Computed values

| compound | method | remark | transition-state electronic energy relative to the separated reactants, triplet path [kJ mol⁻¹] |
|---|---|---|---|
| O-atom transfer NiCl₂(g) + N₂O(g) → NiOCl₂(g) + N₂(g) | r²SCAN-D4 on a saddle from the learned potential OrbMol-v2 | not checked against measurements; DFT didn't confirm this saddle; a far lower saddle may exist | 142.2 |
| ligand redistribution MoH₂Cl₂(g) + SiH₄(g) → MoH₃Cl(g) + SiH₃Cl(g) | r²SCAN-D4 on a saddle from the learned potential OrbMol-v2 | not checked against measurements; DFT didn't confirm this saddle | 44.9 |